Relaxed structures from a DFT study of S on Sb's site at the Sb core of the 30° Shockley partial in GaSb (F-43m)

They can include metastable forms and reference structures, such as a clean host or a free molecule. Learned potentials proposed many of the starting structures, and made any amorphous part.

The defect in the dipole's cell (Ga288SSb287, charge +1), relaxed in r2SCAN:
576
Lattice="23.1983 -21.2788 1.0439 21.9976 21.2788 -0.9209 0 0 17.3492" pbc="T T T"
Sb 13.517 10.179 -0.388
Ga 31.104 11.095 -0.314
Sb 18.598 6.623 -0.197
Sb 26.139 6.632 -0.165
Ga 21.112 7.502 -0.163
Ga 28.636 7.52 -0.223
Sb 21.083 10.159 -0.176
Sb 28.612 10.18 -0.228
Ga 23.59 11.039 -0.171
Ga 16.044 11.054 -0.248
Sb 16.071 13.718 -0.219
Ga 26.087 14.58 -0.164
Sb 23.713 3.087 -0.078
Ga 18.662 3.966 -0.126
Ga 26.208 3.977 -0.106
Sb 23.588 13.696 -0.133
Ga 18.595 14.596 -0.144
Sb 26.116 17.235 -0.082
Sb 18.662 17.255 -0.054
Ga 21.185 18.154 -0.026
Sb 13.985 -0.512 0.147
Ga 16.453 0.417 0.057
Ga 23.833 0.434 0.051
Ga 13.942 -3.188 0.306
Ga 29.065 -3.098 0.263
Sb 31.693 -7.504 0.433
Sb 34.229 -3.877 0.433
Ga 11.593 -6.656 0.502
Ga 34.211 -6.564 0.535
S 11.606 -4.175 0.505
Sb 9.089 -7.53 0.64
Ga 6.599 -3.139 0.775
Ga 36.776 -3.035 0.929
Sb 6.65 -0.466 0.935
Ga 4.213 0.48 1.049
Sb 44.597 -0.459 1.182
Ga 42.12 0.447 1.247
Sb 4.57 3.118 1.304
Sb 36.936 -0.389 1.407
Ga 7.13 3.97 1.372
Sb 7.184 6.636 1.477
Ga 37.315 4.061 1.621
Sb 37.351 6.703 1.657
Ga 9.716 7.498 1.692
Sb 12.361 3.044 1.833
Sb 34.832 3.222 1.825
Ga 32.361 7.565 1.795
Sb 32.34 10.208 1.828
Ga 12.257 11.097 1.753
Sb 14.812 6.633 1.863
Sb 29.888 6.638 1.935
Sb 17.312 10.174 1.934
Ga 27.342 11.031 1.95
Sb 10.4 -0.697 1.982
Ga 14.869 3.974 1.952
Ga 29.949 3.98 2.003
Sb 22.374 6.621 2.015
Ga 17.331 7.515 1.957
Ga 24.877 7.5 2.005
Sb 24.843 10.154 1.993
Ga 19.828 11.051 1.99
Sb 19.84 13.71 2.029
Sb 27.323 13.682 1.986
Ga 22.35 14.594 2.048
Sb 32.52 -0.436 2.131
Sb 19.94 3.089 2.067
Sb 27.465 3.088 2.065
Ga 22.445 3.968 2.077
Sb 22.405 17.251 2.137
Ga 24.91 18.151 2.116
Sb 25.132 -0.455 2.21
Ga 20.098 0.442 2.24
Ga 27.625 0.434 2.166
Ga 22.765 -17.266 2.348
Sb 17.604 -0.448 2.291
Ga 12.754 0.443 2.273
Sb 20.263 -18.166 2.382
Sb 22.832 -14.611 2.429
Ga 25.343 -13.726 2.44
Ga 22.831 -6.641 2.438
Sb 22.765 -3.987 2.368
Ga 17.712 -3.098 2.365
Ga 25.271 -3.106 2.373
Ga 17.848 -13.708 2.493
Sb 17.853 -11.058 2.521
Sb 25.369 -11.068 2.471
Ga 20.352 -10.177 2.472
Ga 27.885 -10.19 2.518
Sb 20.329 -7.524 2.455
Sb 27.878 -7.53 2.491
Ga 15.322 -6.675 2.539
Sb 15.211 -4.026 2.477
Sb 30.353 -3.98 2.476
Ga 10.382 -3.289 2.546
Ga 32.863 -3.054 2.53
Ga 12.828 -10.179 2.631
Ga 30.393 -6.64 2.575
Sb 32.942 -11.1 2.685
Sb 12.818 -7.51 2.674
Sb 35.478 -7.502 2.739
Ga 34.81 0.708 2.66
Ga 7.814 -6.73 2.834
Sb 7.872 -4.091 2.856
Ga 38.011 -6.653 2.982
Ga 8.111 0.421 2.998
Sb 38.068 -3.991 3.071
Ga 40.617 -3.125 3.168
Sb 3.05 -0.461 3.221
Ga 0.575 0.456 3.287
Sb 40.889 -0.47 3.402
Ga 38.422 0.397 3.504
Sb 8.444 3.044 3.525
Sb 38.537 3.091 3.732
Ga 36.102 7.585 3.835
Ga 11.002 3.883 3.927
Sb 10.996 6.572 3.893
Ga 33.626 4.173 3.984
Sb 33.588 6.783 3.978
Ga 13.517 7.5 4.005
Sb 13.518 10.179 3.951
Ga 31.089 11.047 4.024
Sb 18.601 6.631 4.142
Ga 28.634 7.512 4.111
Sb 28.595 10.163 4.109
Ga 16.041 11.061 4.091
Sb 16.061 13.728 4.123
Sb 16.154 3.093 4.164
Sb 31.209 3.092 4.155
Ga 18.67 3.976 4.217
Ga 26.205 3.966 4.228
Sb 26.14 6.621 4.17
Ga 21.113 7.508 4.176
Sb 21.089 10.165 4.159
Ga 23.597 11.047 4.166
Sb 23.604 13.705 4.202
Ga 18.585 14.598 4.201
Ga 26.107 14.592 4.174
Sb 26.18 17.25 4.238
Ga 31.277 0.409 4.309
Sb 23.712 3.084 4.255
Sb 18.643 17.256 4.299
Ga 21.162 18.153 4.321
Sb 21.39 -0.451 4.394
Sb 28.807 -0.456 4.39
Ga 23.879 0.433 4.37
Ga 16.297 0.451 4.434
Sb 23.999 -18.161 4.51
Ga 26.521 -17.262 4.525
Sb 18.983 -3.99 4.541
Ga 21.486 -3.103 4.515
Ga 19.021 -17.271 4.57
Sb 19.082 -14.613 4.643
Sb 26.595 -14.606 4.612
Ga 21.582 -13.724 4.606
Sb 21.598 -11.067 4.638
Ga 24.105 -10.184 4.636
Sb 24.088 -7.528 4.617
Ga 26.599 -6.652 4.644
Ga 19.074 -6.642 4.621
Sb 26.541 -3.997 4.564
Ga 29.049 -3.101 4.607
Sb 13.796 -0.474 4.555
Ga 29.12 -13.731 4.677
Sb 29.158 -11.066 4.7
Ga 16.602 -10.183 4.698
Sb 16.583 -7.535 4.695
Ga 14.012 -3.119 4.661
Sb 14.103 -11.05 4.775
Ga 31.683 -10.18 4.825
Sb 31.699 -7.503 4.769
Sb 11.538 -4.004 4.833
Sb 34.248 -3.88 4.768
Ga 11.543 -6.667 4.862
Ga 34.22 -6.565 4.868
Sb 9.068 -7.583 4.981
Ga 6.7 -3.145 5.098
Ga 36.819 -3.078 5.246
Sb 6.918 -0.481 5.218
Ga 34.899 0.703 5.173
Ga 4.413 0.453 5.337
Sb 44.51 -0.458 5.555
Ga 42.031 0.45 5.636
Sb 4.597 3.109 5.63
Sb 37.183 -0.458 5.69
Ga 7.141 3.971 5.687
Sb 7.194 6.638 5.799
Ga 37.34 4.073 5.912
Sb 37.356 6.715 5.982
Ga 9.724 7.499 6.022
Sb 34.873 3.202 6.073
Ga 12.257 11.1 6.09
Sb 12.325 3.031 6.191
Sb 14.802 6.623 6.206
Ga 32.351 7.571 6.182
Sb 32.338 10.207 6.187
Ga 14.851 3.958 6.297
Ga 29.938 3.98 6.303
Sb 22.378 6.624 6.35
Sb 29.879 6.635 6.275
Ga 17.324 7.51 6.295
Ga 24.879 7.499 6.337
Sb 17.311 10.17 6.268
Sb 24.841 10.152 6.33
Ga 19.83 11.048 6.325
Ga 27.338 11.026 6.29
Sb 27.324 13.677 6.33
Sb 32.747 -0.378 6.411
Sb 19.951 3.093 6.403
Sb 27.455 3.085 6.405
Ga 22.452 3.971 6.414
Sb 19.848 13.706 6.361
Ga 22.358 14.595 6.379
Ga 24.936 18.157 6.432
Ga 20.127 0.446 6.538
Ga 27.573 0.431 6.549
Sb 22.426 17.252 6.458
Sb 17.647 -0.452 6.561
Sb 25.094 -0.46 6.575
Sb 20.246 -18.163 6.726
Ga 22.754 -17.264 6.691
Sb 22.75 -3.989 6.702
Ga 17.756 -3.103 6.718
Ga 25.257 -3.111 6.708
Sb 22.825 -14.608 6.769
Ga 17.853 -13.704 6.825
Ga 25.336 -13.717 6.779
Sb 25.368 -11.06 6.809
Ga 20.349 -10.174 6.81
Sb 20.323 -7.521 6.796
Sb 27.887 -7.519 6.827
Ga 22.825 -6.642 6.778
Sb 15.278 -4.013 6.808
Sb 30.374 -3.958 6.807
Ga 12.569 0.43 6.771
Sb 17.851 -11.055 6.859
Ga 27.887 -10.181 6.857
Ga 15.32 -6.665 6.863
Ga 30.406 -6.624 6.907
Ga 32.891 -3.015 6.851
Sb 32.945 -11.099 7.02
Ga 12.845 -10.225 6.964
Sb 12.84 -7.584 6.967
Sb 35.474 -7.499 7.081
Ga 10.299 -3.255 7.131
Ga 7.815 -6.733 7.175
Ga 38.004 -6.647 7.334
Sb 7.82 -4.094 7.263
Sb 38.05 -3.983 7.44
Ga 40.594 -3.111 7.523
Sb 3.109 -0.452 7.481
Ga 7.941 0.483 7.505
Ga 0.631 0.457 7.564
Sb 10.292 -0.665 7.753
Sb 40.765 -0.446 7.799
Ga 38.277 0.494 7.943
Sb 8.396 3.093 7.886
Sb 38.504 3.157 8.084
Sb 10.987 6.585 8.235
Ga 36.106 7.565 8.181
Ga 10.977 3.901 8.273
Ga 33.64 4.006 8.296
Sb 33.624 6.663 8.303
Ga 13.512 7.507 8.344
Sb 13.52 10.184 8.287
Sb 28.59 10.15 8.447
Ga 16.047 11.057 8.427
Ga 31.072 11.059 8.361
Sb 16.174 3.092 8.498
Sb 31.174 3.118 8.482
Ga 18.678 3.988 8.55
Sb 18.609 6.64 8.478
Sb 26.129 6.62 8.51
Ga 21.12 7.513 8.512
Ga 28.623 7.498 8.452
Sb 21.088 10.167 8.499
Ga 23.594 11.045 8.504
Sb 16.074 13.721 8.455
Sb 23.594 13.702 8.542
Ga 18.598 14.599 8.531
Ga 26.093 14.586 8.511
Ga 31.404 0.474 8.554
Sb 23.709 3.082 8.597
Ga 26.203 3.967 8.568
Sb 26.129 17.242 8.592
Sb 18.673 17.257 8.621
Sb 21.34 -0.451 8.746
Sb 28.91 -0.449 8.688
Ga 23.83 0.43 8.726
Ga 16.467 0.457 8.733
Ga 21.201 18.154 8.652
Sb 24.011 -18.161 8.837
Ga 26.531 -17.263 8.849
Sb 14.024 -0.477 8.825
Ga 19.016 -17.265 8.916
Sb 26.6 -14.607 8.939
Ga 21.577 -13.721 8.947
Sb 19.002 -3.989 8.899
Sb 26.544 -3.988 8.898
Ga 21.496 -3.102 8.865
Ga 29.058 -3.099 8.937
Sb 19.074 -14.607 8.985
Ga 29.127 -13.739 9.006
Sb 21.598 -11.064 8.975
Sb 29.159 -11.071 9.035
Ga 16.592 -10.188 9.038
Ga 24.106 -10.18 8.975
Sb 16.568 -7.535 9.03
Sb 24.093 -7.524 8.953
Ga 19.062 -6.642 8.964
Ga 26.606 -6.645 8.979
Ga 14.036 -3.137 8.979
Sb 14.094 -11.065 9.133
Sb 31.693 -7.503 9.107
Sb 34.229 -3.876 9.108
Ga 31.682 -10.181 9.16
Ga 11.603 -6.821 9.177
Ga 34.212 -6.563 9.209
Sb 11.629 -4.208 9.187
Sb 9.078 -7.588 9.315
Ga 6.612 -3.125 9.451
Ga 36.776 -3.033 9.603
Sb 6.651 -0.45 9.611
Ga 4.213 0.483 9.723
Sb 44.6 -0.457 9.858
Ga 42.122 0.447 9.922
Sb 4.566 3.123 9.978
Ga 7.119 3.992 10.046
Sb 36.936 -0.387 10.081
Sb 7.18 6.652 10.152
Ga 37.313 4.068 10.301
Sb 37.346 6.711 10.342
Ga 9.717 7.502 10.366
Ga 12.258 11.099 10.428
Sb 12.363 3.051 10.505
Sb 34.83 3.223 10.501
Sb 14.815 6.64 10.538
Ga 32.359 7.559 10.471
Sb 32.34 10.198 10.499
Ga 14.87 3.982 10.623
Sb 29.886 6.63 10.61
Ga 17.334 7.521 10.631
Sb 17.315 10.179 10.61
Ga 27.339 11.032 10.624
Sb 10.371 -0.672 10.682
Sb 19.945 3.093 10.742
Sb 27.463 3.084 10.74
Ga 29.947 3.975 10.679
Sb 22.375 6.624 10.69
Ga 24.877 7.501 10.68
Sb 24.842 10.155 10.668
Ga 19.831 11.055 10.665
Sb 19.844 13.714 10.704
Sb 27.331 13.683 10.659
Ga 22.355 14.597 10.722
Sb 32.52 -0.435 10.806
Ga 27.623 0.431 10.842
Ga 22.447 3.971 10.753
Sb 22.424 17.253 10.818
Ga 24.937 18.151 10.802
Sb 25.13 -0.457 10.885
Ga 12.737 0.446 10.932
Ga 20.1 0.445 10.916
Ga 22.766 -17.266 11.022
Sb 22.759 -3.988 11.048
Ga 25.266 -3.109 11.05
Sb 17.613 -0.448 10.961
Sb 20.262 -18.165 11.056
Sb 22.832 -14.61 11.102
Ga 25.343 -13.726 11.114
Sb 25.367 -11.067 11.145
Ga 20.348 -10.176 11.148
Sb 20.327 -7.522 11.13
Ga 22.829 -6.641 11.114
Sb 15.276 -4.01 11.149
Sb 30.35 -3.98 11.149
Ga 17.755 -3.1 11.067
Ga 17.845 -13.707 11.17
Sb 17.849 -11.057 11.197
Ga 27.884 -10.191 11.192
Sb 27.877 -7.53 11.165
Ga 15.314 -6.663 11.207
Ga 30.392 -6.64 11.249
Ga 32.861 -3.054 11.203
Ga 12.845 -10.222 11.335
Ga 10.334 -3.257 11.312
Ga 34.81 0.709 11.335
Sb 32.943 -11.097 11.359
Sb 12.835 -7.58 11.362
Sb 35.479 -7.5 11.414
Ga 7.823 -6.721 11.498
Sb 7.848 -4.079 11.563
Ga 38.013 -6.652 11.656
Sb 38.07 -3.99 11.744
Ga 8.116 0.458 11.666
Ga 40.62 -3.125 11.841
Sb 3.054 -0.459 11.898
Ga 0.578 0.455 11.963
Sb 40.89 -0.469 12.076
Ga 38.423 0.397 12.178
Sb 8.432 3.071 12.2
Sb 38.538 3.091 12.407
Ga 36.102 7.585 12.533
Ga 10.995 3.887 12.593
Sb 10.996 6.576 12.568
Sb 13.519 10.181 12.626
Ga 33.626 4.173 12.661
Sb 33.588 6.782 12.655
Ga 13.517 7.502 12.68
Ga 31.089 11.046 12.691
Sb 16.153 3.092 12.835
Sb 31.209 3.092 12.832
Sb 18.601 6.631 12.817
Sb 26.14 6.621 12.845
Ga 28.634 7.511 12.784
Sb 21.09 10.166 12.835
Sb 28.596 10.162 12.781
Ga 23.598 11.048 12.842
Ga 16.042 11.062 12.766
Sb 16.062 13.729 12.798
Ga 26.109 14.594 12.844
Sb 23.713 3.084 12.932
Ga 18.67 3.976 12.89
Ga 26.205 3.966 12.904
Ga 21.114 7.509 12.851
Sb 23.606 13.707 12.877
Ga 18.586 14.598 12.876
Sb 26.199 17.252 12.942
Ga 23.88 0.433 13.047
Ga 31.277 0.409 12.985
Sb 18.644 17.256 12.972
Ga 21.164 18.152 12.993
Sb 21.392 -0.452 13.07
Sb 28.807 -0.456 13.066
Ga 16.297 0.45 13.096
Sb 23.999 -18.161 13.185
Ga 19.021 -17.271 13.245
Ga 26.52 -17.261 13.2
Sb 18.995 -3.992 13.246
Sb 26.541 -3.998 13.24
Ga 21.494 -3.103 13.209
Sb 13.796 -0.478 13.209
Sb 19.082 -14.613 13.318
Sb 26.595 -14.605 13.288
Ga 21.582 -13.725 13.281
Sb 21.598 -11.067 13.312
Ga 24.105 -10.184 13.311
Sb 24.088 -7.528 13.292
Ga 26.6 -6.653 13.319
Ga 19.076 -6.643 13.301
Ga 14.013 -3.125 13.304
Ga 29.049 -3.101 13.282
Ga 29.12 -13.729 13.357
Sb 29.157 -11.064 13.377
Ga 16.601 -10.182 13.377
Sb 16.584 -7.534 13.36
Sb 31.698 -7.502 13.443
Sb 34.248 -3.879 13.441
Sb 14.104 -11.051 13.491
Ga 31.683 -10.179 13.5
Ga 11.543 -6.663 13.509
Ga 34.22 -6.565 13.543
Sb 9.071 -7.584 13.648
Sb 11.541 -4 13.573
Ga 6.724 -3.145 13.798
Ga 34.899 0.701 13.848
Ga 36.819 -3.079 13.919
Sb 6.921 -0.48 13.881
Ga 4.416 0.452 14.015
Sb 44.511 -0.458 14.23
Ga 42.032 0.449 14.31
Sb 4.597 3.108 14.306
Sb 37.183 -0.46 14.364
Ga 7.141 3.971 14.371
Sb 7.194 6.637 14.481
Ga 37.343 4.066 14.592
Sb 34.874 3.201 14.749
Sb 37.361 6.706 14.667
Ga 9.723 7.499 14.697
Ga 12.257 11.1 14.765
Sb 12.318 3.026 14.86
Sb 14.799 6.616 14.881
Sb 29.882 6.642 14.95
Ga 32.354 7.576 14.859
Sb 17.309 10.166 14.944
Sb 32.338 10.217 14.859
Ga 14.847 3.949 14.968
Ga 29.939 3.985 14.979
Sb 22.377 6.622 15.025
Ga 17.321 7.504 14.969
Ga 24.879 7.499 15.013
Sb 24.842 10.151 15.006
Ga 19.827 11.044 15
Ga 27.34 11.025 14.964
Sb 19.845 13.703 15.036
Sb 27.316 13.674 15.003
Sb 32.748 -0.378 15.086
Sb 19.947 3.089 15.077
Sb 27.457 3.088 15.08
Ga 22.449 3.969 15.09
Ga 22.355 14.593 15.053
Sb 22.418 17.25 15.136
Ga 24.924 18.156 15.11
Sb 17.642 -0.455 15.229
Ga 20.127 0.442 15.213
Ga 27.576 0.434 15.225
Sb 25.097 -0.458 15.251
Sb 20.247 -18.164 15.4
Ga 22.755 -17.265 15.366
Sb 22.827 -14.609 15.443
Sb 22.762 -3.99 15.387
Ga 17.732 -3.101 15.413
Ga 25.266 -3.11 15.388
Ga 12.575 0.424 15.421
Ga 17.855 -13.705 15.501
Ga 25.337 -13.718 15.455
Sb 17.855 -11.055 15.534
Sb 25.369 -11.06 15.483
Ga 20.353 -10.177 15.487
Ga 27.888 -10.181 15.534
Sb 20.327 -7.524 15.472
Sb 27.888 -7.52 15.503
Ga 15.329 -6.67 15.531
Ga 22.829 -6.643 15.455
Sb 15.231 -4.023 15.48
Sb 30.376 -3.958 15.481
Ga 32.892 -3.015 15.525
Ga 30.407 -6.624 15.582
Sb 32.944 -11.1 15.696
Ga 12.83 -10.179 15.668
Sb 12.824 -7.512 15.655
Sb 35.473 -7.5 15.756
Ga 7.806 -6.746 15.835
Ga 10.375 -3.308 15.918
Ga 38.003 -6.648 16.008
Sb 7.864 -4.111 15.977
Sb 38.047 -3.984 16.113
Ga 40.591 -3.113 16.194
Sb 3.108 -0.454 16.157
Ga 7.943 0.445 16.172
Ga 0.63 0.456 16.24
Sb 10.317 -0.697 16.437
Sb 40.766 -0.449 16.472
Ga 38.279 0.487 16.617
Sb 8.405 3.063 16.558
Sb 38.509 3.148 16.759
Ga 10.978 3.894 16.948
Sb 10.985 6.579 16.91
Ga 36.105 7.57 16.855
Ga 33.641 4.007 16.971
Sb 33.625 6.666 16.978
Ga 13.51 7.501 17.018
Ga 31.406 0.476 17.229
Sb 16.152 3.062 17.172
Sb 31.175 3.12 17.157
Sb 21.341 -0.449 17.421
Sb 28.913 -0.448 17.363
Sb 24.011 -18.161 17.513
Ga 26.532 -17.265 17.525
Ga 21.495 -3.099 17.541
Ga 19.017 -17.267 17.591
Sb 26.601 -14.609 17.615
Ga 21.58 -13.724 17.621
Ga 24.109 -10.181 17.65
Sb 24.097 -7.525 17.628
Ga 19.065 -6.645 17.639
Sb 18.996 -3.99 17.574
Sb 26.552 -3.988 17.575
Sb 19.078 -14.609 17.659
Ga 29.128 -13.742 17.686
Sb 21.603 -11.066 17.65
Sb 29.159 -11.073 17.712
Ga 16.596 -10.187 17.713
Sb 16.569 -7.534 17.704
Ga 26.608 -6.645 17.655
Sb 14.095 -11.054 17.808
Ga 31.682 -10.182 17.836
